When Ca5InGa2 (space group #140) is calculated with r2SCAN, the energy width ΔE of the hyperbolic window is 0.00 eV and the average imaginary part of the interband relative permittivity (800–2500 nm) is 25. We ran r2SCAN on Sc3HfC2Se2 (space group P3m1) and found that its absorption cross section per particle volume (C_abs/V) for a small sphere immersed in water, 400 to 700 nm is 12 μm²/μm³ and its absorption cross section per particle volume (C_abs/V) for a small sphere immersed in water, 700 to 1350 nm is 5.0 μm²/μm³.